DFT results

ωB97M-V//ωB97X-D3(BJ) gives the gas-phase dissociation Zr(GeH3)(NMe2)3⁻ → Zr(NMe2)3 + GeH3⁻ (remark: not checked against measurements) a dissociation energy at 0 K of 1.50 eV.

ωB97M-V//ωB97X-D3(BJ) predicts that the gas-phase dissociation CrO2(NEtMe)2⁺ → CrO(NEtMe)2 + O⁺ (remark: not checked against measurements; the double hybrid and the other functionals disagree; spin-contaminated) has a dissociation energy at 0 K of 10.98 eV.

ωB97M-V//ωB97X-D3(BJ) predicts that the gas-phase dissociation Mn(OH)(acac)⁺ → Mn(acac) + OH⁺ (acac: acetylacetonato) (remark: not checked against measurements) has a dissociation energy at 0 K of 9.79 eV.

ωB97M-V//ωB97X-D3(BJ) predicts that the gas-phase dissociation BMe3(OMe2)⁺ → BMe2(OMe2) + CH3⁺ (remark: not checked against measurements) has a dissociation energy at 0 K of 5.77 eV.

ωB97M-V//ωB97X-D3(BJ) gives the gas-phase dissociation Pt(OH)(dmap)⁻ → Pt(OH) + dmap⁻ (dmap: 1-dimethylamino-2-propoxo) (remark: not checked against measurements) a dissociation energy at 0 K of 3.36 eV.

ωB97M-V//ωB97X-D3(BJ) gives the gas-phase dissociation NbCl5(PMe3)⁺ → NbCl4(PMe3) + Cl⁺ (remark: not checked against measurements) a dissociation energy at 0 K of 7.04 eV.

ωB97M-V//ωB97X-D3(BJ) gives the gas-phase dissociation Fe(CO)3(NCMe)⁻ (rearranged) → Fe(CO)3⁻ + MeCN (NCMe: acetonitrile) (remark: not checked against measurements; the ion may have a lower form; a ground state's spin is unsure) a dissociation energy at 0 K of 1.26 eV.

ωB97M-V//ωB97X-D3(BJ) predicts that the gas-phase dissociation CoCp(C2Me2)(CO)⁻ (rearranged) → Co(C2Me2)(CO)⁻ + Cp (C2Me2: 2-butyne) (remark: not checked against measurements; the double hybrid and the other functionals disagree; a ground state's spin is unsure) has a dissociation energy at 0 K of 3.27 eV.

ωB97M-V//ωB97X-D3(BJ) gives the gas-phase dissociation CrO2(OiPr)2⁺ → CrO(OiPr)2⁺ + O (remark: not checked against measurements; the double hybrid and the other functionals disagree; the ion is at best metastable) a dissociation energy at 0 K of 2.72 eV.

ωB97M-V//ωB97X-D3(BJ) predicts that the gas-phase dissociation Zr(NHtBu)(OMe)3⁻ → Zr(NHtBu)(OMe)2 + OCH3⁻ (remark: not checked against measurements; the ion is at best metastable) has a dissociation energy at 0 K of 2.87 eV.

ωB97M-V//ωB97X-D3(BJ) predicts that gas-phase cleavage of Co(CF3)(CO)4⁺ into Co(CO)4 and CF3 with charge retention on CF3 (remark: not checked against measurements; the double hybrid and the other functionals disagree) has a dissociation energy at 0 K of 3.20 eV.

ωB97M-V//ωB97X-D3(BJ) predicts that the gas-phase dissociation B(iPr)3⁺ → B(iPr)2⁺ + iPr (remark: not checked against measurements) has a dissociation energy at 0 K of 1.11 eV.